DFT results

amorphous SiO2 with 4.1 OH per nm², surface O atom (bonded to Si, and to In of the adsorbate; 0.4 Å below the adsorbate-free surface's top heavy atom; one of 2 alike) beside the adsorbed product of the step O-H* + O-InMe2* → (O)2InMe* + CH4 (earlier: InMe3 binds at O-H and loses Me as CH4), coverage 0.69 per nm² | HSE06 ΔSCF on r2SCAN+rVV10 geometries (remark: its lab check passed, but had no case like this; one small patch, and a learned potential made the glass; the surface is metastable, as it has a lower form; the product may have lower forms) | EB(O 1s) (adsorbate-free surface E_vac = 0, calibrated to one experimental line): 536.68 eV | O 1s relative binding energy (substrate line set to zero): -1.49 eV
hydroxylated m-HfO2(-111) slab with 2.3 singly coordinated and 2.3 bridge-bonded OH groups per nm² of surface, surface O atom (bonded to 3 Hf, and to Ti of the adsorbate; 1.2 Å below the adsorbate-free surface's top heavy atom) beside the adsorbed product of the step O-H* + TiCl4 → O-TiCl3* + HCl, surface coverage 0.76 nm⁻² | r2SCAN ΔSCF on r2SCAN+rVV10 geometries (remark: its lab check passed, but had no case like this; the product may have lower forms) | EB(O 1s) (adsorbate-free surface E_vac = 0, calibrated to one experimental line): 535.31 eV | O 1s relative binding energy (substrate line set to zero): 0.11 eV | ΔBE_initial(O 1s) vs. substrate peak: 0.22 eV | final-state relaxation term in BE(O 1s) − BE(substrate O 1s): -0.11 eV